Task: estimate the DFT-PBEsol result for SnGeSi2O8 (Cmmm) (under an applied pressure of 10 GPa).
Answer: electron effective mass 0.33 electron masses

Task: estimate the DFT-PBE result for TiCo2PtSi4 (Pm) (-2% uniaxial strain along [100]).
Answer: lattice constant a 5.398 Å, lattice constant b 3.316 Å, lattice constant c 6.104 Å, density 7.192 g/cm³, mean distance to the nearest neighbour 2.346 Å and shortest distance from Pt to its first shell of neighbours 2.432 Å

Task: estimate the r2SCAN+D3(BJ) result for indium monotelluride (InTe) (R3m).
Answer: lowest optical phonon at the zone centre (negative if imaginary) 34.53 cm⁻¹

Q: What does DFT-PBEsol give for CaLa2TiO6 (P2_1/c) (+1.5% uniaxial deformation along [010])?
A: The longest distance from La to its first shell of neighbours is 2.952 Å and the mean transverse strain is -0.496 %.

Q: What does PET-OMat-S (machine-learned potential) give for Co3NiSi8 (R-3m) (+2% (10-10) biaxial strain)?
A: The volume is 13.2 Å³ per atom.

Q: What does DFT-PBEsol give for TbNiSb (F-43m)?
A: The computed band gap is 0.00 eV.

Q: What does DFT-PBEsol give for ordered Ge1.5Si1.5N4 (Pm) (+1% (010) biaxial strain)?
A: The computed smallest direct gap is 3.107 eV.

Task: estimate the MACE-MPA-0 (machine-learned potential) result for MoCu (R-3m).
Answer: volume 14.1 Å³ per atom

Q: What does DFT-PBEsol give for lithium lead iodide (LiPbI3) (Pm-3m)?
A: The volume is 48.0 Å³ per atom.

Task: estimate the DFT-r2SCAN result for Sr3Ga3Si2TaO14 (P321).
Answer: elastic constant C33 201.6 GPa, elastic constant C44 55.37 GPa, Poisson's ratio (Hill average) 0.293, longitudinal speed of sound in a polycrystal 5.824 km/s, transverse speed of sound in a polycrystal 3.151 km/s and elastic Debye temperature 443.1 K

Task: estimate the PET-OMat-S+D3(BJ) (machine-learned potential) result for a nanosheet of stannous sulfate (SnSO4) (in-plane strain: -1%, biaxial).
Answer: energy relative to the unstrained cell 0.310 meV/atom and mean in-plane stress, positive in tension -0.150 N/m

Q: What does DFT (LDA) give for rutile TiO2 (P42/mnm) (remark: doubtful)?
A: The static dielectric constant is 178.1.
Experiment gives TiO2 (P42/mnm) a static permittivity of 90 (rutile, microwave substrate).

Task: estimate the revPBE result for TiPdZn2 (Fm-3m) (+0.8% uniaxial deformation along [110]).
Answer: computed band gap 0.00 eV

Q: What does DFT (LDA) give for zinc blende Si0.5Ge0.5 (+1.6% (110) biaxial strain)?
A: The computed band gap is 0.35 eV.
Experiment gives Si0.5Ge0.5 (alloy, amorphous) an optical gap of 1.43 eV (film, hydrogenated a-Si,Ge:H, about 50 at.% Ge, magnetron sputtered, Tauc plot).

Task: estimate the SevenNet-l3i5+D3(BJ) (machine-learned potential) result for K3Cl2I (P-6m2).
Answer: bulk modulus 15 GPa

Q: What does r2SCAN+D3(BJ) give for InGa3Se3S (P3m1) (+2% biaxial strain in the (0001) plane)?
A: The hole mass (harmonic mean over directions) is 0.285 m_e, the energy relative to the unstrained cell is 6.681 meV/atom and the mean in-plane stress, positive in tension is 2.141 GPa.